- RuRh4Pt7 (P-3m1): DFT (r2SCAN) maximum local spin magnetic moment μ_spin within a sphere 0.40 μB